First-principles data

BeCaO2 in P3_121 / r2SCAN meta-GGA / electron mass (in the ab plane) 1.1 m_e / electron mass (along c) 1.4 m_e